Calculated properties

## trigonal Ta2SrPb3O9 [P-3m1, #164]
HSE06 hybrid DFT results
remark: doubtful: two programs disagree under PBEsol
avg. 1NN shell distance (Pb site): 2.828 Å

## PbSiO3 [P2/c]
DFT (PBEsol) results
avg. 1NN shell distance (Pb site): 2.380 Å

## monoclinic Pb3Co2Y3 [C2/m, #12]
r2SCAN meta-GGA results
avg. 1NN shell distance (Pb site): 3.206 Å

## monoclinic Pb2Ir [C2/m, #12]
r2SCAN meta-GGA results
avg. 1NN shell distance (Pb site): 3.057 Å

## Pb7S2SeTe4 [R3m]
r2SCAN meta-GGA results
remark: doubtful: the result may have an error that comes from the set-up or the analysis
avg. 1NN shell distance (Pb site): 3.151 Å